DFT results

When the (311) surface plane of Rh (thickness t = 9.1 Å) is calculated with BLYP, the surface energy per unit area is 1.83 J m⁻².
When a nanosheet of CuMg3Cl8 [P2/m] (layer count 1) is calculated with PBE+D3(BJ), the cleaving energy is 0.21 J m⁻².
When LaPd2Pt3 [Cmmm] is calculated with PET-OMat-S (machine-learned potential), the E_f is -0.69 eV per atom.
We ran DFT (PBE) on N-site C (CN) (site 6 of 8) in AlGa6InN8 [Pm] (x_C = 12.5%) (remark: doubtful) and found that its total spin moment per cell is 0.195 μ_B and its highest spin moment of any atom is 0.089 μ_B.
We ran PW91 on TaLi2SbO6 [R-3] and found that its hole conductivity effective mass (directional harmonic mean) is 2.314 m0.
When the (001) surface of marcasite FeTe2 [Pnnm] (9.6 Å film) is calculated with optB88-vdW, the mean density of states in a window of roughly ±0.2 eV centred on EF is 0.522 states/eV per atom, the spin polarization ratio near the Fermi energy is -73.43 % and the highest spin moment of any atom is 2.120 μ_B.
We ran DFT (PBEsol) on CoRuCu2Al8 [I4/mmm] and found that its mean density of states in a window of roughly ±0.4 eV centred on EF is 0.423 states/eV per atom.
We ran r2SCAN meta-GGA on Sn5Ba2Ge [Amm2] (remark: doubtful: it includes the strain energy of another functional's geometry) and found that its mixing enthalpy with respect to P63/mmc BaSn3 and P63/mmc BaGe3 is 20.35 meV/atom.
When TaAlO4 [C2/c] is calculated with DFT (PBE), the calculated direct gap Eg,dir is 3.405 eV.
When the (11-20) surface plane of Ga5P2As3 [R3m] (thickness t = 8.0 Å) is calculated with DFT-LDA (remark: doubtful: it includes the strain energy of another functional's geometry), the surface energy per unit area is 0.83 J m⁻².
When Mg6P2SbAs [C2/m] is calculated with DFT (PBEsol), the avg. distance from As to its 6 NNs is 2.671 Å and the avg. distance from Sb to its 6 NNs is 2.847 Å.
When Ga6PAs3Sb2 [Pmm2] is calculated with SCAN, the calculated E_gap (HOMO-LUMO) is 0.000 eV.
We ran DFT (PBEsol) on Cd3MgSe2Te2 [Pm] and found that its unit-cell parameter a is 7.236 Å, its b is 4.425 Å, its unit cell dimension c is 7.645 Å, its crystal density is 5.256 g/cc, its mean nearest-neighbour distance is 2.654 Å and its avg. distance from Te to its 4 NNs is 2.766 Å.
We ran MACE-MPA-0 (machine-learned potential) on a neutral In-site vacancy (VIn) in InBPAs [P3m1] (vs. pure elements, 36 atoms/cell) and found that its formation energy is 0.63 eV.
We ran DFT (PBE) on orthorhombic Ni2Ge and found that its mean density of states in a window of roughly ±0.4 eV centred on EF is 0.492 states/eV per atom.
When the (11-20) surface plane of Ag [R-3m] (thickness t = 4.3 Å) is calculated with DFT (PBEsol), the mean nearest-neighbour distance is 2.765 Å, the z_max − z_min of the slab's atomic positions is 2.745 Å and the shortest interatomic distance d_min is 2.736 Å.